First-principles data

formula  symmetry  case  theory  result
ZrNbC2  R-3m  -  r2SCAN, at 300 K with vibrations  vibrationally corrected r²SCAN volume at room temperature 12.18 Å3/atom
Sr4Ta2Nb4O13  I4/mmm  no spin  DFT-r2SCAN  D_calc 6.89 g/cm³; cohesive energy 6.63 eV per atom; electronic density of states at the Fermi level N(EF) 0.142 per eV per atom
SnZnAg2Te3S  Cm, No. 8  -  DFT-HSE06  calculated band gap 0.46 eV
SbSeS5  P1  -  r2SCAN+rVV10  magnetic moment 0.00 μ_B/atom